Calculated properties

cubic Mo$_3$Si (Pm$\bar{3}$n) (structure type Cr$_3$Si, shear plane (001), shear direction [110], other σ$_{ij}$ = 0) was studied in r²SCAN (remark: this method missed its lab check), where its theoretical strength in shear τ$_{th}$ (first local maximum of the Cauchy stress) equals 22.9 GPa and its theoretical strength as a fraction of the shear modulus (τ$_{th}$/μ) equals 0.192.
The band of the skeletal bend at Mo bonded to three N and O (mixed with the Mo-N stretch of N bonded to C and Mo; skeletal bend at C bonded to three C and N; the higher in wavenumber of 2 such; one mode per cell) at the reacting site after the step O-H* + Mo(NtBu)2(NMe2)2 → O-Mo(NtBu)2(NMe2)* + HNMe2 on hydroxylated α-cristobalite SiO$_2$(101) (single silanols, 4.9 OH/nm²) (in-plane cell area of 1.6 nm²) was studied in GGA-PBEsol (remark: such values missed their lab check in r2SCAN+rVV10; the product may have lower forms), where its harmonic frequency equals 624 cm-1.
In_Ni in a-Ni$_{60}$Nb$_{40}$ (sample mean, one value per site) was studied in PBEsol on r2SCAN geometries (remark: not checked against measurements; a learned potential made the glass; only 1 site gave a value; sites were chosen for an easy hop of the host's atom), where its binding energy with an adjacent nickel vacancy, positive when binding is favorable equals 0.22 eV and its vacancy-mediated migration barrier into an adjacent Ni vacancy equals 0.11 eV.
A C atom (bonded to 3 H and Al; one of 2 alike) of intact adsorbed AlMe2(OiPr) on β-Si$_3$N$_4$(0001) with 6.0 F and 6.0 NH per nm² (adsorbate coverage of 0.67 per nm²) was studied in r2SCAN+rVV10 (remark: at best metastable, as a reacted form is lower), where its smallest bonded C–H distance equals 1.09 Å, its largest bond length d(C–H) equals 1.10 Å, its internuclear distance of the carbon-aluminum bond equals 1.95 Å and its Δz above the uppermost heavy atom of the adsorbate-free surface equals 2.6 Å.
Within HSE06 on r2SCAN+rVV10 geometries, polar orthorhombic HfO$_2$ (space group 29) with cation-site Y at 6.25% and compensating O vacancies on 1.56% of the O sublattice ((001) thin film, in-plane biaxial strain +3%, one Hf$_{30}$Y$_2$O$_{63}$ quasirandom supercell, homogeneous ferroelectric switching along the Pbcm path in which O²⁻ penetrates the cation planes) is found to have a calculated E$_{gap}$ (at the transition state) of 4.51 eV.
gaseous MgCp(CF3) (name: (cyclopentadienyl)(trifluoromethyl)magnesium) was studied in binary-encounter-Bethe (BEB) theory on G0W0 levels//ωB97X-D3(BJ) (remark: not checked against measurements), where its total electron ionization cross section at 10 eV equals 0.160 Å², its total electron ionization cross section at 12 eV equals 0.919 Å², its total electron ionization cross section at 15 eV equals 2.33 Å², its total electron ionization cross section at 20 eV equals 5.93 Å², its total electron ionization cross section at 30 eV equals 11.9 Å² and its total electron ionization cross section at 50 eV equals 17.1 Å².
A Si vacancy with added 2 H (charge -1; spin moment 1 μB; 3.4 Å into the Si from the interface; nearest its centre are H at 1.0 Å, H at 1.0 Å and Si at 2.3 Å) in a stack of (001)Si/SiO$_2$ structure (model no. 3) was studied in PBEsol on HSE06 geometries (remark: atoms' shifts narrowly missed their lab check; one small model of the interface), where its initial-state Si 2p BE with the defect minus that without it, for one atom 2.3 Å from the defect center equals -0.37 eV, its defect-induced Si 2p BE shift without final-state effects (one atom 2.4 Å from the defect center, lower signed value of the 2 site types there) equals -0.65 eV, its defect-induced ΔE$_B$(Si 2p) (initial state, one atom 2.4 Å from the defect center, higher of 2 distinct values there) equals -0.55 eV, its initial-state Si 2p BE with the defect minus that without it, for one atom 2.5 Å from the defect center equals -0.53 eV, its mean defect-induced chemical shift of the silicon 2p binding energy (initial state, 2 atoms at 3.6 Å from the defect centre) equals -0.28 eV and its defect-induced Si 2p BE shift without final-state effects (one atom 3.7 Å from the defect center, lower signed value of the 2 site types there) equals -0.34 eV.
Within PBE0-D3(BJ)//ωB97X-D3(BJ), the gas-phase dissociative ionization e⁻ + Cr(CO)4(CNMe) → Cr(CO)3(CNMe) + CO⁺ + 2 e⁻ (CNMe: methyl isocyanide) is found to have a thermochemical threshold E$_{th}$(0 K) of 15.76 eV.
Within r2SCAN+rVV10, the perovskite phase of PbTiO$_3$ (epitaxial (110) film, misfit strain -2%, Pm symmetry, a ≤ b in pseudocubic notation) (remark: not checked against measurements) is found to have a site-averaged Ti polar displacement δ$_a$ of 0.067 Å, a b component of the average Ti polar displacement of 0.258 Å and a mean polar off-centring of titanium along the c axis of 0.000 Å.
the gas-phase protolysis Ga(CH3)3 + CH3C(O)OH → Ga(CH3C(O)O)(CH3)2 + CH4 was studied in transition-state theory with Eckart tunneling on r2SCAN-D4//ωB97X-D3(BJ) (remark: the same calculation in ωB97M-V missed its lab check on rates; overstated, as the saddle lies below the reactants), where its log₁₀ of the second-order rate constant (cm³ molecule⁻¹ s⁻¹) in the infinite-pressure limit at 100 °C equals -9.5, its log₁₀ of the second-order rate constant (cm³ molecule⁻¹ s⁻¹) in the infinite-pressure limit at 200 °C equals -9.9, its log₁₀ of the second-order rate constant (cm³ molecule⁻¹ s⁻¹) in the infinite-pressure limit at 300 °C equals -10.6 and its log₁₀ of the second-order rate constant (cm³ molecule⁻¹ s⁻¹) in the infinite-pressure limit at 400 °C equals -11.1.
Within HSE06 ΔSCF on r2SCAN+rVV10 geometries, a C atom (in C4H12N2Zr; bonded to 3 H and N; one of 4 alike) of the adsorbed product of the step O-H* + O-Zr(NMe2)3* → (O)2Zr(NMe2)2* + HNMe2 (earlier: Zr(NMe2)4 binds at O-H and loses NMe2 as HNMe2) on hydroxylated ($\bar{1}$11) face of monoclinic-phase ZrO$_2$ bearing 4.5 bridging OH groups per square nanometer (adsorbate coverage of 0.75 per nm²) (remark: not checked against measurements; the product may have lower forms) is found to have a C 1s BE shift relative to the average over 8 C atoms with 3 H and one N neighbor in free Zr(NMe2)4 molecules of -0.82 eV.
The band of the antisymmetric Ru-O stretch of O bonded to three Ru and Ti (one mode per cell) at the reacting site after the step TiCl4 → TiCl3* + Cl* on Ru(0001), with a quarter layer of O in hcp hollows (2×2) (in-plane cell area of 1.0 nm²) was studied in GGA-PBEsol (remark: such values missed their lab check in r2SCAN+rVV10; the product may have lower forms), where its harmonic frequency equals 331 cm-1.
a single Ru adatom at a B step (with a triangular microfacet) of Au(111) was studied in RPBE (remark: the same calculation in r2SCAN+rVV10 missed its lab check on metal adatoms; a lower site may have been missed; the adatom is metastable, as it's lower once it enters or rearranges the surface), where its adsorption energy at the step foot, relative to the free atom (negative = bound) equals -3.322 eV.
Within ωB97M-V//ωB97X-D3(BJ), the gas-phase dissociation LaCl2(NEt2)⁻ → LaCl(NEt2) + Cl⁻ (remark: not checked against measurements) is found to have a fragmentation energy at 0 K of 2.71 eV.
An ordered alloy with P on 1 of 8 N sites in TiN (Fm-3m) (neutral Ti8N7P cell of symmetry Fm-3m, in tension along [100], other stresses relaxed) was studied in r²SCAN, where its ε$_{trans}$ along [010] at ε$_{axial}$ = +15% equals -2.2 %, its ε$_{trans}$ along [010] at ε$_{axial}$ = +17.5% equals -2.5 % and its ε$_{trans}$ along [010] at ε$_{axial}$ = +20% equals -2.7 %.
Within rev-vdW-DF2, the reaction Ir(EtCp)(chd)* → Ir(chd)* + (EtCp)* on Ir(111) precovered with 5.6 NH per nm² (1.61 nm² cell, chd: 1,3-cyclohexadiene) (remark: this method missed its lab check on clean surfaces' barriers; the layer rearranges into a lower form than its reference; counts from the reactant's rearranged layer; the top may be too high, as its layer is in a higher form than the reactant's; the search may have missed a lower arrangement of the layer; the path may rise further; only an estimate, as no saddle converged) is found to have an activation energy (E$_a$) relative to the adsorbed reactant state of 1.51 eV.
Within r2SCAN+rVV10, the reaction Ge-Ge + HCl → Ge-Cl + H-Ge of one molecule with one Ge-Ge bond in glassy GeSe (one 2.6 Å Ge–Ge bond picked for a low transition state, attacked Ge bonded to 3 Se and 1 Ge, leaving Ge bonded to 2 Se and 1 Ge at 92° and 93° to the bond) (remark: a learned potential made the glass; the highest of 2 saddles; the attacked bond doesn't fully break) is found to have a zero-point energy correction to the transition-state energy relative to the free gas and the empty glass of -0.02 eV.
Within RPBE, diffusion of the pair of substitutional S and a vacancy on Si sites along the (112)[1-10] symmetric tilt grain boundary in C11b MoSi2 (remark: not checked against measurements) is found to have a migration activation energy E$_a$,m parallel to [1$\bar{1}$0] of 2.09 eV, a migration activation energy E$_a$,m parallel to [11$\bar{1}$] of 2.91 eV, a lowest-direction migration energy relative to bulk of 1.04 eV and a migration barrier in the easiest direction minus the bulk's, plus the segregation energy of -1.02 eV.
gaseous GeCl2(NHMe2) (name: dichloro(dimethylamine)germanium) was studied in CCSD(T)//ωB97X-D3(BJ) (remark: not checked against measurements), where its vertical ionisation energy (VIE) equals 9.06 eV, its adiabatic ionization energy equals 8.36 eV, its adiabatic electron affinity EA_ad (anion fragments into a weakly bound complex) equals 0.70 eV and its vertical detachment energy (VDE) of the anion as a loosely bound fragment complex equals 2.83 eV.
Within GGA-PBEsol, a single Mn adatom on uncoated TaC(100) (unreacted on the surface) (remark: the same calculation in r2SCAN+rVV10 missed its lab check) is found to have an adatom adsorption energy vs. free atom, sign chosen so that positive means bound of 2.60 eV.
a short-circuited W(110)/ZrO$_2$(001)/W(110) capacitor with a polar Pca2_1 film (8 cation planes thick, bcc W strained to fit the film, abrupt single-domain model, polarization counted from cubic fluorite, with 1 O added for each outermost cation at its top interface, polarized toward the top interface) was studied in LDA on r2SCAN+rVV10 geometries (remark: not checked against measurements; includes any change in the interface's reconstruction), where its uncorrected reaction energy for adding oxygen to the stoichiometric interface from O$_2$ at 0 K equals -4.37 eV per O added.
Within GGA-PBEsol, perovskite BaTiO3 with 2 K for Ba and 2 Ta for Ti in 8 formula units (one quasi-random cell, stress-free, space group Cm, pseudocubic axes a ≤ b ≤ c) (remark: the same calculation in r2SCAN+rVV10 missed its lab check; the cell is polar, so this may be a frozen ferroelectric's response) is found to have a polar soft-mode frequency ω$_{SM}$ along a of 153 cm-1, a polar soft-mode frequency ω$_{SM}$ along b of 153 cm-1, a soft phonon frequency for polarization along c of 165 cm-1, a soft-mode fraction of the ionic dielectric constant along a of 0.16, a relative contribution of the soft mode to the lattice dielectric constant along b of 0.16 and a soft-mode share of the c-axis lattice permittivity of 0.36.
Within r²SCAN, N in place of O with additional F near the interface of amorphous SiO$_2$ atop amorphous InGaZnO$_4$ in model 2 (a-InGaZnO$_4$ side of interface 1, d = 3.5 Å) (remark: one site in one model; a metastable level in HSE06; the glass itself may hold the carrier; includes a wider rearrangement of the stack; its depth differs with its charge; the same calculation in HSE06 missed its lab check) is found to have a (0/-1) charge transition level above the a-InGaZnO$_4$ VBM of 1.23 eV.
an O vacancy holding one H in amorphous In-Sb oxide (In:Sb = 5:1) (mean over sites) was studied in DD-PBE0 (remark: a learned potential made the glass; not checked against measurements; some of its traps are shallow in r2SCAN, and may ionise in a larger cell), where its (1+/1-) charge transition level below the CBM equals -0.50 eV and its E$_c$ − E(+1/-1), both charge states taken after any downhill hop equals -0.84 eV.
A Zn atom (bonded to 4 O and 1 H; to 4 O without the defect; 1.78 Å from the defect) at interstitial H (charge -1; as H on metal; nearest metals Zn at 1.7 Å, Zn at 1.8 Å, Zn at 1.9 Å, Ga at 3.5 Å and In at 3.5 Å) in amorphous In-Ga-Zn oxide (In:Ga:Zn = 2:1:3) was studied in LAK on r2SCAN geometries (remark: such values missed their lab check; a learned potential made the glass; usually not the lowest form at this charge; includes a lasting rearrangement of the glass), where its nuclear quadrupole coupling constant C_Q of ⁶⁷Zn equals -14.6 MHz.
The adsorbed product of the step N2H4 → NHNH2* + H* (N2H4 dissociates at a bond to H) on bare Ag(111) (coverage 0.87 per nm²) was studied in r2SCAN on r2SCAN+rVV10 geometries (remark: the product may have lower forms), where its work function after adsorption equals 3.87 eV.
Within DD-PBE0 on HSE06 geometries, Na on Zn's site next to a vacancy of O in wurtzite ZnO (P63mc) (charge 0, spin 1/2, about Cs symmetry, nucleus: O with 4 Zn at 1.93 to 1.99 Å, 1.93 Å from the atom with the most spin, mean of 2 alike) (remark: this charge is never the stable one) is found to have an isotropic hyperfine interaction with the oxygen-17 nucleus of -24.1 MHz, a ¹⁷O dipolar hyperfine coupling T (A∥ = a$_{iso}$ + 2T) of -5.02 MHz, a ¹⁷O C$_Q$ of -0.63 MHz and a spin density integrated over the atom's Voronoi cell of 0.034 electrons.
Within RPBE//rev-vdW-DF2, CH$_3$CH$_2$CH$_2$CH$_2$/RuAl(110) with mixed Al/Ru termination (remark: the same calculation in rev-vdW-DF2 missed its lab check) is found to have a formation energy with CH$_4$(g) and H$_2$(g) as reference states of 3.27 eV.
the reaction ZrCp2Cl2* + AlI3* → ZrCp2Cl* + AlClI3* on Al-terminated D023-ZrAl3(110) was studied in rev-vdW-DF2 (remark: this method puts whole depositions too far uphill), where its reaction energy with each species adsorbed separately equals 0.58 eV.
Si on C's site next to interstitial F in 4H-SiC (P63mc) (on the quasi-cubic site of C, net spin 1 μB at charge +2 and 0 μB at charge +1, in a metastable form at charge +1) was studied in HSE (remark: one charge is never the lowest (negative U); such values missed their lab check), where its spectral width of the emission at T = 0 K (e⁻ capture, initial q = +2) equals 0.49 eV.
Within HSE06 on r2SCAN geometries, a Ga atom (bonded to 4 O; 3.51 Å from the defect) at an O vacancy (charge +2; the missing O was bonded to 4 Zn; nearest metals Zn at 2.3 Å, Zn at 2.4 Å, Zn at 2.4 Å, Zn at 3.3 Å and Zn at 3.4 Å) in non-crystalline InGaZnO$_4$ (remark: such values missed their lab check; a learned potential made the glass) is found to have a ⁷¹Ga quadrupolar coupling constant C_Q of 11.1 MHz.
thermal ALD of Pt on Pt(111) using sequential pulses of Pt(acac)2, CH$_3$CH$_2$I and H$_2$ (doses: 10 Pa for 2 s then 100 Pa for 10 s then 100 Pa for 10 s, with 5 s purges, acac: acetylacetonate) was studied in a mean-field microkinetic model on rev-vdW-DF2 (worse than guessing on published processes) (remark: this model missed its lab check; the model has no sink for the precursor's carbon, so any that stays limits growth; no sign that the precursor is stable; the precursor may go on decomposing, so the real window may end far lower; the film may be impure; by-products leave only because the model's crowding weakens their binding; the window has gaps), where its atomic layer deposition window, upper temperature (scanned 50–400 °C) equals 400 °C.